First-principles data

At the r2SCAN meta-GGA level, Ba7ZrCa4Au4 (Cm) (middle pair) shows a shortest Zr···Zr pair distance d_min of 6.674 Å.